First-principles data

At the WC level, monoclinic Au₆PdHf (C2) (remark: doubtful: it includes the strain energy of another functional's geometry) shows a total energy with respect to the C2/m configuration with 50% unlike-atom pairs of 6.365 meV atom⁻¹.

At the DFT (LDA) level, monoclinic Al₆NiTi (C2) (remark: doubtful: it includes the strain energy of another functional's geometry) shows a total energy with respect to the C2/m configuration with 50% unlike-atom pairs of -26.33 meV atom⁻¹.